First-principles data

Task: estimate the r2SCAN meta-GGA result for ordered Si0.5Ge0.3Sn0.2 in Cm.
Answer: formation energy 0.08 eV per atom

Q: What does r2SCAN meta-GGA give for a neutral vacant Cu site (9-fold site) in TiCu2Al3 in Pm (24-atom cell)?
A: The density of states within about 0.4 eV of the Fermi level is 0.431 states/eV per atom.

Task: estimate the DFT (PBEsol) result for HfSnS4 in Imma.
Answer: mean electron effective mass 0.26 electron masses

Task: estimate the DFT (PBEsol) result for Ni incorporated on the Co sublattice in Sc3CoAl5 in Amm2 (1 in 4).
Answer: density of states within about 0.4 eV of the Fermi level 0.504 states/eV per atom

Q: What does BEEF-vdW give for the (311) surface of Pt in Fm-3m (4.7 Å film)?
A: The density of states within about 0.2 eV of the Fermi level is 1.595 states/eV per atom.

Q: What does DFT (PBEsol) give for Si incorporated on the Ge sublattice in Mn2FeGeN in I4/mcm (1 in 8)?
A: The substitution energy is -0.77 eV.

Task: estimate the MACE-MPA-0 (machine-learned potential) result for a CaLa2ZrO6(11-20) slab in R-3 (8.9 Å film).
Answer: surface energy 0.85 J/m²

Q: What does r2SCAN meta-GGA give for a (110)-oriented slab of PdAl2 (about 15 Å thick, with Cd for the outermost Al) (remark: doubtful)?
A: The density of states within about 0.2 eV of the Fermi level is 0.420 states/eV per atom.

Q: What does DFT-LDA give for Sn4Se3STe4 in Cm (remark: doubtful: it includes the strain energy of another functional's geometry)?
A: The energy of mixing from SnSTe and SnSeTe in the P21/m structure is 0.972 meV/atom.

Q: What does r2SCAN+SOC give for Ru incorporated on the Os sublattice in OsSi in Pm-3m (1 in 16)?
A: The substitution energy is -0.65 eV.

Task: estimate the r2SCAN+rVV10 result for the (110) surface of SrYAgSSe2 in Cmcm (7.8 Å film).
Answer: electron affinity 3.12 eV

Q: What does HSE06 hybrid DFT give for a Mg4RhPd2Au(11-20) slab in R-3m (4.5 Å film)?
A: The calculated band gap is 0.00 eV.

Q: What does r2SCAN+SOC give for a BaAg2Sb2(110) slab in P4/nmm (7.2 Å film)?
A: The surface energy is 0.60 J/m².

Q: What does HSEsol+SOC give for AuAsO4 in I-4 (remark: doubtful)?
A: The hole mass (harmonic mean over directions) is 5.995 m_e.

Q: What does r2SCAN meta-GGA give for Al incorporated on the Zn sublattice (site 6 of 6) in ZnO in P3m1 (1 in 18)?
A: The lattice constant a is 3.228 Å, the lattice constant c is 15.70 Å, the mean distance from the doped site to its 4 nearest neighbours is 1.795 Å and the change in volume per atom is -0.023 %.

Task: estimate the DFT-LDA result for Sc2RuNi in P4/mmm (remark: doubtful: it includes the strain energy of another functional's geometry).
Answer: formation energy -0.57 eV per atom

Task: estimate the vdW-DF2 result for Zr2RuSi2 in Immm.
Answer: density of states within about 0.4 eV of the Fermi level 0.623 states/eV per atom

Task: estimate the r2SCAN meta-GGA result for YbCu2 in P6_3/mmc (remark: doubtful: the average over energy may be far from the value at the Fermi level itself, and can even change the other way).
Answer: density of states within about 0.4 eV of the Fermi level 2.753 states/eV per atom

Q: What does OFR2 give for TiNb2Al9 in Fmmm?
A: The density of states within about 0.4 eV of the Fermi level is 0.286 states/eV per atom.

Task: estimate the HSE06 hybrid DFT result for a (001)-oriented slab of La3RhSe2 (about 9 Å thick (on the ordered crystal's own axes), with Te for the outermost Se).
Answer: work function 3.45 eV

Q: What does DFT (PBEsol) give for a neutral vacant Mg site in MgLaSn in P6_3/mmc (36-atom cell, from the pure elements)?
A: The formation energy is 0.96 eV.

Task: estimate the DFT (PBEsol) result for a CuGaAl(100) slab in P4/nmm (4.1 Å film).
Answer: surface energy 1.22 J/m²

Task: estimate the r2SCAN+SOC result for La2In in Pnma (remark: doubtful: it includes the strain energy of another functional's geometry).
Answer: formation energy -0.50 eV per atom

Task: estimate the BLYP result for Se incorporated on the P sublattice (7-fold site) in Sc2Ru12P7 in P-6 (1 in 14) (remark: doubtful: it includes the strain energy of another functional's geometry).
Answer: substitution energy 1.96 eV